Relaxed structures from a DFT study of interstitial Mg at the perfect screw dislocation in BN (F-43m)

They can include metastable forms and reference structures, such as a clean host or a free molecule. Learned potentials proposed many of the starting structures, and made any amorphous part.

The defect in the perfect supercell (B288MgN288, charge +1, net moment 1 μB), relaxed in r2SCAN:
577
Lattice="13.2641 -12.5055 0 13.2641 12.5055 0 0 0 10.2107" pbc="T T T"
N 13.269 -10.944 0.004
B 14.737 -10.433 0.006
N 14.732 -8.867 0.009
N 10.32 -8.85 0.003
B 16.198 -8.361 0.014
B 11.789 -8.335 0.006
N 7.372 -6.768 0.002
N 11.785 -6.772 0.008
N 16.187 -6.791 0.019
B 13.248 -6.256 0.014
B 17.645 -6.29 0.04
B 8.843 -6.248 0.004
N 8.844 -4.688 0.004
N 13.242 -4.69 0.017
B 5.9 -4.168 0.002
B 10.313 -4.167 0.006
B 14.693 -4.168 0.032
N 5.901 -2.608 0.003
N 10.318 -2.605 0.006
N 14.73 -2.604 0.01
B 2.955 -2.089 0.002
B 7.373 -2.087 0.004
B 11.787 -2.083 0.007
B 16.199 -2.074 0.016
N 2.953 -0.528 0.004
N 7.373 -0.526 0.005
N 11.793 -0.523 0.004
N 16.212 -0.519 0.001
N 20.626 -0.468 0.014
N 25.066 -0.517 -0.001
B 0.008 -0.003 0.002
B 4.426 -0.011 0.006
B 8.846 -0.005 0.005
B 13.263 0.002 0.004
B 17.684 0.014 0.001
N 4.423 1.549 0.008
N 8.847 1.557 0.006
N 13.268 1.562 0.001
N 22.114 1.584 0
B 5.897 2.063 0.012
B 10.322 2.079 0.003
B 14.74 2.087 0
B 19.161 2.103 0
B 23.59 2.097 0.001
N 5.893 3.621 0.016
N 10.323 3.639 0.004
N 14.743 3.647 -0.001
N 19.162 3.658 -0.001
B 7.378 4.135 0.021
B 11.798 4.165 0.001
B 20.636 4.179 0.001
N 7.373 5.691 0.032
N 11.801 5.727 0.002
B 8.886 6.231 0.05
B 13.275 6.251 -0.001
B 17.691 6.256 0
N 17.693 7.816 0
B 10.343 8.313 0.036
N 14.747 9.897 0
N 17.606 -4.698 0.069
B 19.084 -4.185 0.116
N 8.96 7.722 0.199
B 12.531 -10.422 1.279
N 12.527 -8.858 1.282
N 16.946 -8.868 1.287
B 9.582 -8.33 1.279
B 13.995 -8.343 1.286
N 9.58 -6.77 1.281
N 13.99 -6.777 1.289
N 18.412 -6.785 1.294
B 11.048 -6.251 1.284
B 15.452 -6.26 1.298
B 6.635 -6.248 1.278
N 6.637 -4.688 1.279
N 11.047 -4.688 1.285
N 15.442 -4.691 1.305
N 19.89 -4.699 1.308
B 8.107 -4.167 1.28
B 12.511 -4.167 1.29
B 16.899 -4.168 1.322
B 21.417 -4.189 1.309
N 3.693 -2.608 1.278
N 8.109 -2.606 1.281
N 12.524 -2.604 1.284
N 16.937 -2.6 1.286
N 21.381 -2.599 1.263
B 5.164 -2.089 1.28
B 9.58 -2.085 1.282
B 13.992 -2.079 1.286
B 18.416 -2.07 1.276
B 22.858 -2.08 1.267
N 0.746 -0.522 1.278
N 5.164 -0.527 1.282
N 9.583 -0.524 1.282
N 14 -0.519 1.28
N 18.421 -0.512 1.271
N 22.852 -0.511 1.272
B 2.217 -0.006 1.28
B 6.637 -0.009 1.283
B 11.055 -0.003 1.281
B 15.471 0.007 1.279
B 19.898 0.031 1.277
B 24.328 0.004 1.274
N 2.214 1.558 1.282
N 6.636 1.551 1.286
N 11.058 1.557 1.28
N 15.477 1.565 1.275
N 19.895 1.584 1.279
N 24.323 1.568 1.277
B 3.686 2.071 1.284
B 8.112 2.069 1.287
B 12.531 2.082 1.278
B 16.949 2.093 1.274
B 21.375 2.1 1.277
N 8.113 3.627 1.291
N 12.535 3.643 1.277
N 16.952 3.651 1.274
N 21.373 3.657 1.277
B 5.155 4.149 1.291
B 9.597 4.144 1.293
B 14.008 4.168 1.276
B 18.425 4.178 1.276
N 9.606 5.684 1.307
N 14.012 5.729 1.275
N 18.427 5.736 1.276
B 6.631 6.234 1.299
B 11.079 6.241 1.287
B 15.485 6.253 1.275
N 11.107 7.81 1.297
N 15.488 7.815 1.275
B 12.557 8.333 1.283
B 16.958 8.336 1.276
N 12.542 9.9 1.275
B 14.013 10.419 1.276
N 19.159 -2.597 2.539
N 23.596 -2.603 2.547
B 20.645 -2.073 2.534
N 20.637 -0.509 2.545
B 17.682 0.015 2.545
B 22.117 0.01 2.546
N 17.685 1.573 2.548
B 19.16 2.101 2.55
B 11.808 10.422 2.547
N 13.27 -10.942 2.555
B 14.742 -10.426 2.558
N 10.319 -8.854 2.555
N 14.738 -8.86 2.56
B 11.79 -8.336 2.557
B 16.208 -8.345 2.563
N 7.371 -6.769 2.554
N 11.787 -6.772 2.56
N 16.205 -6.776 2.567
B 13.254 -6.253 2.564
B 17.675 -6.258 2.57
B 8.842 -6.249 2.556
N 8.843 -4.688 2.557
N 13.252 -4.689 2.567
N 17.672 -4.688 2.575
B 5.901 -4.168 2.555
B 10.311 -4.167 2.559
B 14.715 -4.166 2.57
B 19.156 -4.165 2.554
N 5.901 -2.607 2.556
N 10.317 -2.605 2.559
N 14.731 -2.602 2.562
B 2.958 -2.087 2.554
B 7.373 -2.087 2.557
B 11.787 -2.083 2.559
B 16.2 -2.073 2.557
N 2.956 -0.524 2.556
N 7.374 -0.526 2.559
N 11.792 -0.523 2.557
N 16.209 -0.515 2.553
N 25.065 -0.518 2.55
B 0.01 -0.001 2.553
B 4.428 -0.007 2.557
B 8.847 -0.007 2.559
B 13.262 0.002 2.556
N 4.426 1.558 2.56
N 8.849 1.554 2.561
N 13.268 1.561 2.554
N 22.112 1.572 2.55
B 5.899 2.073 2.561
B 10.325 2.072 2.56
B 14.74 2.087 2.552
B 23.587 2.09 2.552
N 5.897 3.64 2.564
N 10.33 3.627 2.562
N 14.744 3.647 2.551
N 19.161 3.658 2.552
B 7.376 4.154 2.563
B 11.804 4.158 2.556
B 16.216 4.173 2.55
B 20.635 4.178 2.553
N 7.374 5.723 2.566
N 11.812 5.721 2.557
N 16.22 5.733 2.551
B 8.863 6.238 2.563
B 13.285 6.249 2.553
B 17.692 6.257 2.552
N 8.86 7.813 2.582
N 13.295 7.813 2.553
N 17.694 7.817 2.553
B 10.349 8.334 2.554
B 14.759 8.335 2.552
N 14.752 9.899 2.552
B 12.534 -10.42 3.831
N 12.53 -8.856 3.833
N 16.95 -8.861 3.838
B 9.582 -8.331 3.83
B 14 -8.34 3.835
N 9.58 -6.77 3.832
N 13.998 -6.773 3.838
N 18.422 -6.775 3.843
B 11.049 -6.251 3.834
B 15.466 -6.255 3.839
B 6.635 -6.247 3.83
N 6.636 -4.688 3.831
N 11.049 -4.688 3.836
N 15.467 -4.688 3.843
N 19.901 -4.684 3.806
B 8.107 -4.167 3.833
B 12.515 -4.167 3.837
B 16.933 -4.162 3.836
B 21.404 -4.162 3.809
N 3.695 -2.606 3.83
N 8.109 -2.607 3.834
N 12.525 -2.604 3.836
N 16.945 -2.598 3.831
N 21.384 -2.594 3.813
B 5.165 -2.087 3.832
B 9.58 -2.086 3.835
B 13.993 -2.079 3.834
B 18.417 -2.059 3.8
B 22.868 -2.075 3.817
N 0.749 -0.521 3.829
N 5.165 -0.525 3.833
N 9.584 -0.525 3.835
N 14 -0.519 3.833
N 18.421 -0.505 3.816
N 22.856 -0.512 3.822
B 2.22 -0.004 3.831
B 6.637 -0.007 3.835
B 11.056 -0.005 3.834
B 15.47 0.008 3.828
B 19.903 0.019 3.815
B 24.332 0.005 3.825
N 2.217 1.561 3.833
N 6.637 1.558 3.837
N 11.061 1.553 3.834
N 15.476 1.567 3.828
N 19.899 1.577 3.822
N 24.325 1.568 3.828
B 3.688 2.076 3.835
B 8.112 2.074 3.836
B 12.533 2.079 3.832
B 16.947 2.097 3.823
B 21.376 2.096 3.825
N 8.112 3.64 3.837
N 12.539 3.64 3.831
N 16.951 3.654 3.826
N 21.373 3.656 3.828
B 5.159 4.159 3.838
B 9.595 4.152 3.832
B 14.011 4.166 3.829
B 18.425 4.18 3.826
N 9.597 5.716 3.829
N 14.017 5.728 3.828
N 18.427 5.737 3.828
B 6.636 6.245 3.831
B 11.08 6.244 3.826
B 15.488 6.253 3.828
N 11.092 7.812 3.818
N 15.493 7.815 3.828
B 12.561 8.335 3.822
B 16.961 8.337 3.829
N 12.548 9.901 3.823
B 14.018 10.421 3.827
B 19.157 -4.141 5.011
N 8.9 7.818 5.037
N 13.272 -10.94 5.107
B 14.743 -10.426 5.109
N 10.321 -8.851 5.106
N 14.74 -8.86 5.112
B 11.791 -8.335 5.108
B 16.21 -8.347 5.112
N 7.372 -6.768 5.106
N 11.789 -6.772 5.11
N 16.209 -6.775 5.117
B 13.255 -6.253 5.11
B 17.68 -6.26 5.113
B 8.844 -6.248 5.108
N 8.844 -4.687 5.109
N 13.254 -4.688 5.111
N 17.69 -4.686 5.124
B 5.901 -4.168 5.108
B 10.313 -4.167 5.111
B 14.716 -4.167 5.108
N 5.901 -2.607 5.109
N 10.318 -2.606 5.111
N 14.735 -2.603 5.111
N 19.163 -2.577 5.07
N 23.611 -2.597 5.09
B 2.958 -2.087 5.106
B 7.373 -2.087 5.11
B 11.788 -2.083 5.111
B 16.201 -2.074 5.099
B 20.665 -2.052 5.077
N 2.957 -0.524 5.107
N 7.374 -0.525 5.111
N 11.793 -0.523 5.111
N 16.211 -0.515 5.103
N 20.642 -0.499 5.091
N 25.071 -0.515 5.101
B 0.013 0.001 5.104
B 4.428 -0.007 5.109
B 8.847 -0.006 5.111
B 13.264 0.001 5.109
B 17.678 0.031 5.085
B 22.125 0.019 5.096
N 4.427 1.558 5.111
N 8.848 1.557 5.111
N 13.269 1.561 5.108
N 17.684 1.58 5.095
N 22.115 1.577 5.101
B 5.9 2.072 5.112
B 10.325 2.073 5.108
B 14.74 2.087 5.106
B 19.161 2.107 5.095
B 23.59 2.093 5.103
N 5.898 3.643 5.115
N 10.329 3.63 5.104
N 14.745 3.647 5.106
N 19.161 3.661 5.1
B 7.378 4.155 5.111
B 11.804 4.16 5.104
B 16.217 4.173 5.104
B 20.636 4.18 5.103
N 7.376 5.73 5.112
N 11.811 5.722 5.1
N 16.221 5.733 5.105
B 8.876 6.238 5.092
B 13.285 6.25 5.102
B 17.692 6.257 5.105
N 13.295 7.814 5.097
N 17.694 7.817 5.107
B 10.376 8.339 5.078
B 14.759 8.336 5.102
N 14.753 9.9 5.104
B 11.817 10.426 5.098
N 20.009 -4.658 6.242
B 21.534 -4.161 6.292
B 18.402 -1.998 6.307
B 12.535 -10.42 6.383
N 12.529 -8.856 6.385
N 16.948 -8.869 6.39
B 9.584 -8.326 6.382
B 13.995 -8.345 6.386
N 9.582 -6.768 6.384
N 13.992 -6.777 6.388
N 18.415 -6.773 6.4
B 15.451 -6.269 6.383
B 6.636 -6.248 6.383
B 11.051 -6.249 6.386
N 6.637 -4.688 6.384
N 11.051 -4.687 6.387
N 15.449 -4.691 6.383
B 8.107 -4.167 6.385
B 12.517 -4.167 6.387
B 16.895 -4.17 6.367
N 3.693 -2.607 6.383
N 8.11 -2.606 6.386
N 12.527 -2.605 6.388
N 16.957 -2.603 6.389
N 21.422 -2.566 6.353
B 5.165 -2.088 6.385
B 9.581 -2.085 6.387
B 13.995 -2.08 6.386
B 22.893 -2.059 6.367
N 0.748 -0.521 6.381
N 5.164 -0.526 6.386
N 9.583 -0.524 6.387
N 14.003 -0.521 6.386
N 18.417 -0.477 6.354
N 22.867 -0.497 6.373
B 2.219 -0.006 6.384
B 6.637 -0.008 6.386
B 11.056 -0.003 6.387
B 15.472 0.006 6.381
B 24.339 0.013 6.378
B 19.909 0.056 6.356
N 2.216 1.558 6.386
N 6.636 1.555 6.387
N 11.059 1.558 6.386
N 15.478 1.564 6.382
N 19.898 1.596 6.366
N 24.329 1.574 6.38
B 3.688 2.069 6.387
B 8.111 2.074 6.387
B 12.532 2.082 6.385
B 16.949 2.095 6.378
B 21.38 2.109 6.374
N 8.11 3.639 6.387
N 12.535 3.643 6.383
N 16.953 3.652 6.38
N 21.375 3.662 6.379
B 5.16 4.142 6.39
B 9.598 4.149 6.375
B 14.009 4.168 6.382
B 18.426 4.178 6.379
N 9.605 5.692 6.357
N 14.013 5.73 6.381
N 18.427 5.736 6.382
B 6.647 6.221 6.385
B 11.083 6.244 6.37
B 15.485 6.254 6.381
N 11.114 7.814 6.352
N 15.488 7.815 6.382
B 12.563 8.335 6.369
B 16.958 8.336 6.383
N 12.547 9.903 6.376
B 14.016 10.421 6.38
B 19.505 -3.727 7.157
N 8.97 7.744 7.449
N 23.598 -2.595 7.646
N 19.223 -2.428 7.588
B 20.741 -1.921 7.643
N 20.654 -0.419 7.622
B 22.143 0.057 7.649
B 8.89 6.244 7.617
B 10.36 8.323 7.617
N 13.269 -10.945 7.66
B 14.735 -10.437 7.662
N 14.726 -8.877 7.664
N 10.324 -8.845 7.659
B 16.186 -8.383 7.668
B 11.792 -8.332 7.661
N 7.373 -6.768 7.659
N 11.789 -6.77 7.663
N 16.165 -6.826 7.671
B 17.609 -6.388 7.68
B 13.253 -6.255 7.665
B 8.844 -6.247 7.661
N 17.456 -4.8 7.712
N 8.845 -4.687 7.662
N 13.253 -4.69 7.666
B 5.9 -4.168 7.66
B 10.314 -4.166 7.663
B 14.707 -4.166 7.668
N 5.901 -2.607 7.661
N 10.318 -2.605 7.663
N 14.736 -2.606 7.664
B 2.956 -2.089 7.66
B 7.373 -2.087 7.662
B 11.788 -2.083 7.664
B 16.203 -2.077 7.661
N 2.954 -0.527 7.661
N 7.374 -0.525 7.663
N 11.793 -0.523 7.663
N 16.214 -0.52 7.658
N 25.069 -0.514 7.655
B 0.01 -0.003 7.658
B 4.426 -0.011 7.662
B 8.846 -0.005 7.663
B 13.264 0.001 7.662
B 17.682 0.02 7.652
N 4.424 1.551 7.664
N 8.847 1.558 7.663
N 13.268 1.562 7.66
N 17.688 1.572 7.655
N 22.124 1.599 7.652
B 5.899 2.065 7.664
B 10.322 2.079 7.663
B 14.74 2.087 7.659
B 19.162 2.105 7.652
B 23.596 2.105 7.657
N 5.894 3.63 7.667
N 10.324 3.64 7.66
N 14.744 3.647 7.658
N 19.162 3.659 7.655
B 7.375 4.148 7.664
B 11.799 4.165 7.659
B 16.216 4.172 7.657
B 20.637 4.18 7.657
N 7.365 5.735 7.668
N 11.803 5.728 7.655
N 16.219 5.732 7.658
B 13.277 6.252 7.657
B 17.691 6.256 7.658
N 13.281 7.814 7.656
N 17.693 7.816 7.659
B 14.75 8.335 7.658
N 14.748 9.898 7.658
B 11.806 10.424 7.655
B 18.735 -4.612 8.13
B 12.534 -10.418 8.937
N 12.528 -8.856 8.939
N 16.93 -8.894 8.946
B 9.584 -8.327 8.936
B 13.992 -8.348 8.943
N 9.581 -6.768 8.938
N 13.985 -6.781 8.947
B 6.636 -6.248 8.936
B 11.05 -6.25 8.94
N 6.637 -4.688 8.937
N 11.05 -4.688 8.941
B 8.107 -4.167 8.938
B 12.514 -4.167 8.944
Mg 21.355 -4.172 8.941
N 3.692 -2.608 8.936
N 8.11 -2.606 8.939
N 12.526 -2.605 8.941
N 16.945 -2.615 8.935
N 21.377 -2.341 8.912
B 5.164 -2.089 8.938
B 9.581 -2.085 8.94
B 13.994 -2.08 8.942
B 22.861 -2.026 8.928
N 0.744 -0.526 8.936
N 5.164 -0.528 8.939
N 9.583 -0.524 8.939
N 14.003 -0.521 8.938
N 18.426 -0.511 8.929
N 22.881 -0.466 8.929
B 2.214 -0.011 8.938
B 6.636 -0.009 8.94
B 11.055 -0.002 8.939
B 15.473 0.005 8.936
B 19.907 0.044 8.933
B 24.34 0.024 8.933
N 2.209 1.549 8.94
N 6.636 1.553 8.941
N 11.058 1.559 8.938
N 15.478 1.564 8.934
N 19.898 1.589 8.931
N 24.333 1.582 8.935
B 3.678 2.057 8.943
B 8.111 2.074 8.94
B 12.531 2.083 8.937
B 16.95 2.093 8.933
B 21.38 2.107 8.933
N 8.109 3.64 8.941
N 12.534 3.645 8.935
N 16.953 3.651 8.933
N 21.374 3.661 8.934
B 9.589 4.166 8.937
B 14.007 4.169 8.934
B 18.426 4.177 8.934
N 9.59 5.731 8.935
N 14.01 5.73 8.934
N 18.427 5.736 8.934
B 11.066 6.252 8.934
B 15.483 6.253 8.934
N 11.064 7.81 8.931
N 15.486 7.814 8.934
B 12.537 8.335 8.933
B 16.957 8.336 8.935
N 12.537 9.899 8.932
B 14.009 10.417 8.934
N 18.372 -6.865 8.96
B 15.438 -6.277 8.959
N 15.412 -4.698 8.972
B 16.825 -4.171 9.03
B 18.418 -2.057 8.953
B 5.135 4.104 8.954
B 6.6 6.117 8.993
N 19.635 -4.886 9.097
N 19.158 -2.611 10.197
N 23.586 -2.602 10.208
B 20.654 -2.018 10.196
B 22.122 0.03 10.209
N 17.688 1.57 10.208
B 16.216 4.172 10.209
N 16.219 5.732 10.209
N 13.279 7.814 10.209
B 14.749 8.335 10.209
B 11.799 10.42 10.208
